Computed values

[r2SCAN meta-GGA] P on Si's site near the interface of SiO2 on Si(001) (model 3), 1.5 Å into the amorphous SiO2 from interface 2, at a site bonded to 4 O (remark: one site in one model; one charge is only metastable; includes a wider rearrangement of the stack; not converged with the cell's size; the same calculation in HSE06 missed its lab check): (+1/-1) charge transition level above the Si VBM = 1.14 eV, (0/-1) charge transition level above the Si VBM = 1.15 eV